crystal & case & functional & remark & Fermi-level-independent charge state in the band gap of amorphous InGaZnO$_{4}$ [e] \\
\hline
Sn substituting for Ga together with added F near the amorphous SiO$_{2}$/amorphous InGaZnO$_{4}$ interface (structural model 2) & 2.5 Å deep in a-InGaZnO$_{4}$, measured from interface 1 & DFT-r2SCAN & one site in one model; shallow levels aren't counted & 0.00 \\
defect complex V_O + 2 H near the heterointerface of an amorphous HfO$_{2}$ film on amorphous InGaZnO$_{4}$ & 0.8 Å deep in a-InGaZnO$_{4}$, measured from interface 1 & DFT-HSE06 & one site in one model; shallow levels aren't counted; the passivant doesn't stay bonded at the defect; includes a wider rearrangement of the stack & 4 \\
missing O atom near the interface of amorphous Al$_{2}$O$_{3}$ with amorphous InGaZnO$_{4}$ & 0.7 Å from interface 2 in a-InGaZnO$_{4}$, coordinated by 1 Al, 1 Ga and 1 In & DFT-r2SCAN & one site in one model; shallow levels aren't counted; a lower structure may be missing & 2 \\